First-principles data

thermal ALD of Ni2Si on Ni-terminated δ-Ni2Si(100) (axes b < a < c) from NiCp(NO), then Si3H8 (doses: 10 Pa for 2 s then 100 Pa for 10 s, with 5 s purges) was studied in a mean-field microkinetic model on rev-vdW-DF2 (worse than guessing on published processes) (remark: this model missed its lab check; the precursor already loosens a ligand as it lands; the model has no sink for the precursor's carbon, so any that stays limits growth; saturation is unsure, as dense layers rebuild the surface; self-limited growth, off the film's composition, with solid SiC favoured), where its net Ni growth per cycle (200 °C) equals 3.4 atoms/nm² and its net Si growth per cycle (200 °C) equals 6.8 atoms/nm².

thermal ALD of NiSi on Ni/Si-terminated NiSi(111) from NiCp2, then SiH3N(CH3)2 (doses: 10 Pa for 2 s then 100 Pa for 10 s, with 5 s purges) was studied in a mean-field microkinetic model on r2SCAN+rVV10//rev-vdW-DF2 (worse than guessing on published processes) (remark: this model missed its lab check; the model has no sink for the precursor's carbon, so any that stays limits growth; no growth of NiSi, with solid SiC favoured; that may be false, as this functional puts deposition too far uphill), where its net Ni growth per cycle (400 °C) equals 0.00 atoms/nm² and its net Si growth per cycle (400 °C) equals 0.00 atoms/nm².